Simulation summary

r²SCAN+U shifted to the HSE06 gap predicts that hexagonal BaMnSi3O9 (P-6c2, hexagonal) has a n_∞ of 1.78, an electronic part of the relative permittivity (ε_el) of 3.17, a refractive index n (λ = 589 nm) of 1.82, a long-wavelength refractive-index anisotropy of 0.020, a 589 nm birefringence of 0.027 and an Abbe no. of 28.

r²SCAN shifted to the HSE06 gap predicts that orthorhombic KLuMnS3 (Cmcm, orthorhombic) has a n_∞ of 2.17, an electronic part of the relative permittivity (ε_el) of 4.73, a refractive index n (λ = 589 nm) of 2.28, a long-wavelength refractive-index anisotropy of 0.192, a 589 nm birefringence of 0.250 and an Abbe no. of 14.

r²SCAN+U shifted to the HSE06 gap gives NaFeO2 (Pna21) a n_∞ of 1.83, an electronic part of the relative permittivity (ε_el) of 3.34, a refractive index n (λ = 589 nm) of 1.88, a long-wavelength refractive-index anisotropy of 0.027, a 589 nm birefringence of 0.031 and an Abbe no. of 21.

r²SCAN shifted to the HSE06 gap gives orthorhombic La2GeNbN5 (Cmc2_1, orthorhombic) a n_∞ of 2.82, an electronic part of the relative permittivity (ε_el) of 7.92, a refractive index n (λ = 589 nm) of 3.08, a long-wavelength refractive-index anisotropy of 0.256, a 589 nm birefringence of 0.304 and a direct absorption onset at α = 1 μm⁻¹ of 1.81 eV.